indium gallium zinc oxide [R3m], Zn-site Gd (Gd$_{Zn}$), ordered model, charge +1, no free-carrier scattering, 1e20 defects/cm³ / HSE06 (partly with r2SCAN force constants) + T-matrix and Boltzmann transport (remark: the same calculation in r2SCAN missed its lab check on dopants that give free carriers; the defect's scattering is probably a little low; the real, disordered material conducts heat much less well) / mean defect-induced phonon scattering rate at 0.5 THz: 0.079 ns⁻¹ / mean defect-induced phonon scattering rate at 1 THz: 1.7 ns⁻¹ / mean defect-induced phonon scattering rate at 1.5 THz: 25 ns⁻¹ / mean defect-induced phonon scattering rate at 2 THz: 100 ns⁻¹ / mean defect-induced phonon scattering rate at 3 THz: 63 ns⁻¹ / mean defect-induced phonon scattering rate at 4 THz: 53 ns⁻¹